First-principles data

crystal, case, functional, remark, mean reaction energy (from zero up to this coverage) [eV], mean reaction energy (from 2.6 per nm² up to this coverage) [eV]
"initially bare Si(111), with adatoms and rest atoms (2×2), after adsorbing 3.9 F per nm²", "reaction 1/2 F2(g) → F(surface), 1.53 nm² cell", RPBE//r2SCAN+rVV10, r2SCAN+rVV10 missed its lab check on metals, -4.39, -4.26